{"compound": "a-Se53.3Si18Te28.7", "method": "a learned potential", "volumetric mass density [g cm⁻³]": 4.115, "atomic density (N) [atoms/nm³]": 29.58, "mean coordination number (MCN)": 2.399}
{"compound": "a-In14S8Sb5Te73", "method": "r²SCAN+rVV10", "remark": "a learned potential made the glass", "volumetric mass density [g cm⁻³]": 5.677, "Young's modulus [GPa]": 22.0, "average CN": 2.78, "average bond distance [Å]": 2.820, "formation energy [eV atom⁻¹]": -0.0850}
{"compound": "a-B0.54Si0.28H0.18 (1.640 g/cm3)", "method": "r2SCAN", "remark": "a learned potential made the glass", "ε_s": 9.36}
{"compound": "a-As24Ga17Se59", "method": "r²SCAN with HSE06's shift", "remark": "a learned potential made the glass", "refractive index at a wavelength of 1550 nm": 2.741}
{"compound": "amorphous Sb25Ge14Se48.2Te12.8", "method": "HSE06", "remark": "a learned potential made the glass", "calculated electronic gap not counting tail states [eV]": 1.89}
{"compound": "amorphous In64Al20Ga16 oxide", "method": "r²SCAN+rVV10", "remark": "a learned potential made the glass", "volumetric mass density [g cm⁻³]": 5.932, "Young's modulus [GPa]": 108, "average cation coordination number": 5.20, "average bond distance [Å]": 2.052, "formation energy [eV atom⁻¹]": -2.09}
{"compound": "a-In0.45Sn0.27W0.16Ga0.12O1.875", "method": "r²SCAN+rVV10", "remark": "a learned potential made the glass", "volumetric mass density [g cm⁻³]": 6.659, "Young's modulus [GPa]": 96.0, "average cation coordination number": 5.54, "average bond distance [Å]": 2.060, "formation energy [eV atom⁻¹]": -1.90}
{"compound": "a-Al0.36Hf0.36Si0.28O1.82", "method": "r²SCAN+rVV10", "remark": "a learned potential made the glass", "volumetric mass density [g cm⁻³]": 5.398, "Young's modulus [GPa]": 122, "average cation coordination number": 5.03, "average bond distance [Å]": 1.903, "formation energy [eV atom⁻¹]": -3.31}